{"compound": "perovskite MgGeO3", "space_group": "Pnma", "system": "(100) surface, 7.7 Å film", "method": "PBEsol", "average nearest-neighbor distance [Å]": 1.876, "z_max − z_min of the slab's atomic positions [Å]": 7.173, "minimum nearest-neighbour distance [Å]": 1.790}
{"compound": "Pb2SSe", "space_group": "P3m1", "system": "(11-20) surface, 10.1 Å film", "method": "PBEsol", "average nearest-neighbor distance [Å]": 2.757, "z_max − z_min of the slab's atomic positions [Å]": 7.678, "minimum nearest-neighbour distance [Å]": 2.651}
{"compound": "β-InSe", "system": "2D slab, 1 layer thick", "method": "PBE+D3(BJ)", "average nearest-neighbor distance [Å]": 2.664, "thickness d from the bottommost to the topmost atom [Å]": 5.387, "cell parameter a [Å]": 4.034}
{"compound": "dhcp Co", "system": "(0001) surface plane, d_slab = 13.9 Å", "method": "PBEsol", "average nearest-neighbor distance [Å]": 2.405, "z_max − z_min of the slab's atomic positions [Å]": 11.83, "minimum nearest-neighbour distance [Å]": 2.387}
{"compound": "K2NiF4-type Ba2SnO4", "system": "(001) surface plane, d_slab = 6.6 Å", "method": "PBEsol", "average nearest-neighbor distance [Å]": 2.285, "z_max − z_min of the slab's atomic positions [Å]": 4.106, "minimum nearest-neighbour distance [Å]": 2.053}
{"compound": "TiMoRe2", "space_group": "No. 225", "system": "(110) surface plane, d_slab = 4.4 Å", "method": "PBE", "average nearest-neighbor distance [Å]": 2.551, "z_max − z_min of the slab's atomic positions [Å]": 2.338, "minimum nearest-neighbour distance [Å]": 2.532}
{"compound": "Hf2Mo2CN", "space_group": "No. 65", "system": "(100) surface plane, d_slab = 10.4 Å", "method": "PBEsol", "average nearest-neighbor distance [Å]": 2.113, "z_max − z_min of the slab's atomic positions [Å]": 9.493, "minimum nearest-neighbour distance [Å]": 1.993}
{"compound": "BiSbTe3", "space_group": "No. 160", "system": "2D slab, number of layers: 3", "method": "PBE+D3(BJ)", "average nearest-neighbor distance [Å]": 3.058, "thickness d from the bottommost to the topmost atom [Å]": 27.66, "mean interlayer spacing ⟨d⟩ [Å]": 10.10}